DFT results

Fe3AuN (Pm-3m) by DFT-r2SCAN => calculated electronic band gap 0.0 eV
SbP<sub>5</sub> (Cm) by r2SCAN+rVV10 => elastic constant C<sub>11</sub> 43.4 GPa, elastic constant C<sub>12</sub> 34.5 GPa, elastic constant C<sub>13</sub> 4.6 GPa, elastic constant C<sub>22</sub> 158 GPa, elastic constant C<sub>23</sub> 9.2 GPa, elastic constant C<sub>33</sub> 15.5 GPa
Sr<sub>2</sub>TbPaS<sub>6</sub> (P2<sub>1</sub>/c) by r2SCAN+rVV10 shifted to the HSE06 gap => refractive index n (λ → ∞) 2.37, electronic part of the relative permittivity (ε<sub>el</sub>) 5.60, refractive index at 589 nm 2.51, static electronic birefringence 0.027, birefringence at 589 nm 0.031, reciprocal dispersive power 11
Ca<sub>3</sub>AgIn<sub>2</sub> (Cmmm) by DFT-r2SCAN => Re ε<sub>r</sub> at 633 nm wavelength -6.0, imaginary relative permittivity (2nk) at 633 nm 8.7
C<sub>6</sub>H<sub>10</sub>N<sub>3</sub>O<sub>11</sub>P<sub>2</sub>Tb (C2/c) by r2SCAN+rVV10 => electron effective mass at 4° from the c axis 8.2 mₑ, electron effective mass at 4° from the normal to the bc plane 21 mₑ, m<sub>e</sub>*[010] 30 mₑ
SrCaZnSbAs (Cmc2<sub>1</sub>) by r2SCAN+rVV10 => shortest Zn–As distance 2.57 angstrom, shortest Zn–Sb distance 2.81 angstrom, shortest Ca–As distance 2.89 angstrom, shortest Sr–As distance 3.09 angstrom
Fe4Al11 (P-1) by DFT-r2SCAN => 3d-projected local density of states at the Fermi level per eV per iron atom 0.38, 3p-projected local density of states at the Fermi level per eV per aluminum atom 0.092
TlPaCl5 (C2/c) by r2SCAN+rVV10 => electron band mass 30.00 mₑ
Sr<sub>3</sub>Ir<sub>2</sub>Sb<sub>3</sub> (Cmcm) by r2SCAN+rVV10 => average Bader volume per Sr atom 19.6 Å^3, average Bader volume per Ir atom 28.9 Å^3, average Bader volume per Sb atom 31.2 Å^3
Sr2NiPdAs4 (Amm2) by DFT-r2SCAN => average volume per atom 21 A^3/atom
Ni<sub>2</sub>RhCu (I4/mmm) by DFT-r2SCAN => magnetization 0.57 T, degree of spin polarisation at the Fermi energy -57 %
Li<sub>3</sub>CaMnN<sub>3</sub> (R-3) by DFT-r2SCAN => elastic constant C<sub>15</sub> -6.8 GPa
Ca4AuInPb2 (R-3m) by DFT-r2SCAN => L* 85, CIELAB red-green coordinate a* 3, yellowness (b*) 11, C* value in CIELAB color space 12
RbTlS (P3m1) by r2SCAN+rVV10 => ab-plane effective electron mass 0.31 mₑ, electron effective mass along c 0.33 mₑ
Y2Pd2Al (C2/c) by DFT-r2SCAN => 4d-projected local density of states at the Fermi level per eV per yttrium atom 0.75, 4d-projected local density of states at the Fermi level per eV per palladium atom 0.18, 3p-projected local density of states at the Fermi level per eV per aluminum atom 0.70
Ba2ZnZrTe5 (Cmc21) by r2SCAN+rVV10 shifted to the HSE06 gap => refractive index for 589 nm light polarised parallel to the a-axis 4.02, index of refraction for b-polarized light (589 nm) 4.29, index of refraction along c at a wavelength of 589 nm 3.70
C<sub>16</sub>H<sub>19</sub>BrO<sub>2</sub>S (P-1) by r2SCAN+rVV10 => average volume per atom 9 A^3/atom
Ba3In2Sn2 (Immm) by DFT-r2SCAN => incompressibility 32 GPa
HgPuV2O8 (C2/m) by r2SCAN shifted to the HSE06 gap => 589 nm refractive index for polarization 17° off the c-axis 1.99, index of refraction for b-polarized light (589 nm) 2.02, refractive index n at 24° from [100] (λ = 589 nm) 2.10
Fe2Pd8Sn (C2/m) by DFT-r2SCAN => elastic constant C<sub>44</sub> 69.4 GPa, elastic constant C<sub>55</sub> 34.8 GPa, elastic constant C<sub>66</sub> 74.5 GPa, elastic constant C<sub>15</sub> -19.1 GPa, elastic constant C<sub>25</sub> 5.6 GPa, elastic constant C<sub>35</sub> 13.3 GPa
PtSi<sub>3</sub>P<sub>2</sub> (P1) by DFT-r2SCAN => electron band mass 0.26 mₑ
NaPuO(PO4) (C2/c) by r2SCAN+U => electric field gradient V<sub>zz</sub> at Na -2.16 ×10²¹ V/m², EFG asymmetry (Na) 0.37, magnitude of e²qQ/h at the Na site 5.43 MHz, maximum sodium nuclear quadrupole resonance (NQR) frequency 2.77 MHz, electric field gradient V<sub>zz</sub> at P -0.41 ×10²¹ V/m², EFG asymmetry (P) 0.52
KCePo<sub>2</sub> (R-3m) by r2SCAN+rVV10 => formation energy from the elements -1.4 eV atom⁻¹
Zr<sub>6</sub>CuC<sub>4</sub> (Cmcm) by DFT-r2SCAN => spectral reflectance R(λ) at 450 nm 42 %, spectral reflectance R(λ) at 550 nm 41 %, spectral reflectance R(λ) at 633 nm 43 %, spectral reflectance R(λ) at 650 nm 44 %